r²SCAN run on BaAu4Al8Ge [P4mm] finished: elastic constant (C11) = 172 GPa, elastic constant (C12) = 43.7 GPa, elastic constant (C13) = 65.6 GPa, elastic constant (C33) = 125 GPa, elastic constant (C44) = 54.6 GPa, elastic constant (C66) = 36.6 GPa
r²SCAN run on orthorhombic Ru3Ta5 [Cmmm] finished: elastic constant (C44) = 144 GPa, elastic constant (C55) = 94.9 GPa, elastic constant (C66) = 96.2 GPa
r²SCAN run on Ca2Pd2In3 [C2/m] finished: elastic constant (C11) = 86.4 GPa, elastic constant (C12) = 44.4 GPa, elastic constant (C13) = 40.3 GPa, elastic constant (C22) = 116 GPa, elastic constant (C23) = 62.6 GPa, elastic constant (C33) = 113 GPa
r²SCAN run on tetragonal PdIr5La8 [I-4] finished: elastic constant (C11) = 108 GPa, elastic constant (C12) = 46.3 GPa, elastic constant (C13) = 48.4 GPa, elastic constant (C33) = 111 GPa, elastic constant (C44) = 14.1 GPa, elastic constant (C66) = 11.7 GPa